* FeCoPt (P63/mmc), at 6 GPa: AM05 density of states within about 0.2 eV of the Fermi level 0.536 states/eV per atom, spin polarisation near the Fermi level -47.92 %, largest spin moment on one atom 2.789 μB